Within PBEsol on r2SCAN+rVV10 geometries, rutile TiO2 codoped with 1 Al_Ti and 1 P_Ti per 16 f.u. (lowest in energy of the arrangements tried, relaxed to σij = 0, P1 space group, indexed on the ideal rutile cell with a ≤ b) (remark: not checked against measurements; the rutile cell can't hold a distortion that may lower it) is found to have a mean Born effective charge of P along a of 3.90 e, a mean Born effective charge of P along b of 3.48 e, a mean Born effective charge of P along c of 5.05 e, a mean Born effective charge of O along a of -2.72 e, a mean Born effective charge of O along b of -2.74 e and a mean Born effective charge of O along c of -3.35 e.
rutile TiO2 codoped with 1 La_Ti and 1 P_Ti per 8 f.u. (lowest in energy of the arrangements tried, relaxed to σij = 0, P1 space group, indexed on the ideal rutile cell with a ≤ b) was studied in PBEsol on r2SCAN+rVV10 geometries (remark: not checked against measurements; the rutile cell is partly reconstructed), where its mean Born effective charge of P along a equals 2.85 e, its mean Born effective charge of P along b equals 3.47 e, its mean Born effective charge of P along c equals 4.86 e, its mean Born effective charge of O along a equals -2.17 e, its mean Born effective charge of O along b equals -2.47 e and its mean Born effective charge of O along c equals -2.82 e.